r²SCAN with a full core hole run on a-InGaZnO4, O atom (of a hydroxyl; neighbours Ga at 1.87 Å (which has 4 O), Zn at 2.09 Å (4 O), Zn at 2.09 Å (4 O); H at 1.000 Å; 1.0 Å from the defect) at interstitial H (charge +1; as a hydroxyl; nearest metals Ga at 2.5 Å, Zn at 2.5 Å, Zn at 2.5 Å, Zn at 2.6 Å and Ga at 3.0 Å), broadened by 1 eV, energy scale aligned to the experimental peak of ZnO (remark: such values missed their lab check; a learned potential made the glass) finished: rising-edge energy at 0.25 Mb in the O K-edge absorption spectrum = 534.36 eV, intensity-weighted mean energy of the O K-edge absorption (528–548 eV) = 539.65 eV, O K-edge NEXAFS peak energy (sole peak) = 539.4 eV